r²SCAN predicts that a-HfO2 with a crystalline MoTc metal gate, with 7 interfacial O atoms per nm² (remark: a learned potential made the glass) has a workfunction of the detached gate metal of 5.520 eV and a work of separation with slabs frozen at the interface geometry of 2.623 J/m².

r²SCAN gives a-Al2O3 with a crystalline VN metal gate, with 4.5 interfacial O atoms per nm² (remark: a learned potential made the glass) a workfunction of the detached gate metal of 5.745 eV.

r²SCAN predicts that crystalline MoW on amorphous Al2O3 with 7 O/nm² between them (remark: a learned potential made the glass) has a workfunction of the detached gate metal of 5.412 eV and a work of separation with slabs frozen at the interface geometry of 1.699 J/m².

r²SCAN gives a-HfO2 with a largely disordered Ti3Ni metal gate (remark: a learned potential made the glass) a workfunction of the detached gate metal of 3.590 eV and a work of separation with slabs frozen at the interface geometry of 4.351 J/m².

r²SCAN gives a-ZrO2 with a crystalline Mg metal gate (remark: a learned potential made the glass) a workfunction of the detached gate metal of 3.620 eV and a work of separation with slabs frozen at the interface geometry of 2.326 J/m².

r²SCAN predicts that a-HfO2 with a largely disordered Lu metal gate, with 4.5 interfacial O atoms per nm² (remark: a learned potential made the glass) has a workfunction of the detached gate metal of 3.157 eV.

r²SCAN gives a-Al2O3 with a crystalline HfScN2 metal gate, with 2 interfacial O atoms per nm² (remark: a learned potential made the glass) a workfunction of the detached gate metal of 4.658 eV and a work of separation with slabs frozen at the interface geometry of 3.794 J/m².

r²SCAN gives a-Al2O3 with a crystalline AlV metal gate, with 4.5 interfacial O atoms per nm² (remark: a learned potential made the glass) a workfunction of the detached gate metal of 4.264 eV and a work of separation with slabs frozen at the interface geometry of 2.237 J/m².

r²SCAN predicts that a-ZrO2 with a crystalline Hf3TaN4 metal gate, with 2 interfacial O atoms per nm² (remark: a learned potential made the glass) has a workfunction of the detached gate metal of 4.739 eV and a work of separation with slabs frozen at the interface geometry of 4.959 J/m².

r²SCAN predicts that a-Al2O3 with a crystalline W3ZrN4 metal gate, with 4.5 interfacial O atoms per nm² (remark: a learned potential made the glass) has a workfunction of the detached gate metal of 5.552 eV.

r²SCAN gives a-Al2O3 with a largely disordered Tl3Mo metal gate, with 4.5 interfacial O atoms per nm² (remark: a learned potential made the glass) a workfunction of the detached gate metal of 3.946 eV.

r²SCAN predicts that a-ZrO2 with a crystalline Ti3TaC4 metal gate, with 4.5 interfacial O atoms per nm² (remark: a learned potential made the glass) has a workfunction of the detached gate metal of 5.033 eV.

r²SCAN gives a-ZrO2 with a BeZr metal gate (remark: a learned potential made the glass) a workfunction of the detached gate metal of 3.509 eV and a work of separation with slabs frozen at the interface geometry of 4.050 J/m².

r²SCAN gives a-HfSiO4 with a crystalline MoTiN2 metal gate (remark: a learned potential made the glass) a workfunction of the detached gate metal of 3.097 eV and a work of separation with slabs frozen at the interface geometry of 1.112 J/m².

r²SCAN gives a-HfO2 with a crystalline VN metal gate, with 2 interfacial O atoms per nm² (remark: a learned potential made the glass) a workfunction of the detached gate metal of 4.785 eV and a work of separation with slabs frozen at the interface geometry of 2.576 J/m².

r²SCAN predicts that Pt3Nb on amorphous ZrO2 (remark: a learned potential made the glass) has a workfunction of the detached gate metal of 4.677 eV and a work of separation with slabs frozen at the interface geometry of 2.220 J/m².

r²SCAN predicts that a-ZrO2 with a crystalline NbTiN2 metal gate, with 4.5 interfacial O atoms per nm² (remark: a learned potential made the glass) has a workfunction of the detached gate metal of 6.069 eV.

r²SCAN predicts that a-HfO2 with a largely disordered Sr3Ta metal gate (remark: a learned potential made the glass) has a workfunction of the detached gate metal of 2.758 eV and a work of separation with slabs frozen at the interface geometry of 3.383 J/m².

r²SCAN predicts that crystalline Nb3ZrC4 on amorphous ZrO2 with 4.5 O/nm² between them (remark: a learned potential made the glass) has a workfunction of the detached gate metal of 5.028 eV.

r²SCAN gives a-HfO2 with a CoNb metal gate (remark: a learned potential made the glass) a workfunction of the detached gate metal of 3.796 eV and a work of separation with slabs frozen at the interface geometry of 2.819 J/m².

r²SCAN gives a-ZrO2 with a crystalline Mo3AlN4 metal gate, with 2 interfacial O atoms per nm² (remark: a learned potential made the glass) a workfunction of the detached gate metal of 4.936 eV and a work of separation with slabs frozen at the interface geometry of 4.043 J/m².

r²SCAN gives a-Al2O3 with a largely disordered BaIr metal gate, with 2 interfacial O atoms per nm² (remark: a learned potential made the glass) a workfunction of the detached gate metal of 2.664 eV and a work of separation with slabs frozen at the interface geometry of 2.865 J/m².

r²SCAN gives a-Al2O3 with a crystalline HfZr metal gate (remark: a learned potential made the glass) a workfunction of the detached gate metal of 4.120 eV and a work of separation with slabs frozen at the interface geometry of 4.242 J/m².

r²SCAN gives a-ZrO2 with a crystalline Ta3VN4 metal gate, with 4.5 interfacial O atoms per nm² (remark: a learned potential made the glass) a workfunction of the detached gate metal of 6.043 eV.